the gas-phase reaction AsHCl2 → AsCl2 + H by PBE0-D3(BJ) -> As-L bond length in the reactant (L = leaving ligand, bound through H) 1.527 Å, Σ(Wiberg-Mayer bond orders) to the leaving ligand 0.95, compliance-based force constant of the bond that breaks 271 N/m, Bader charge of the leaving ligand in the reactant -0.25 e, vertical bond dissociation energy, electronic energy only 280 kJ mol⁻¹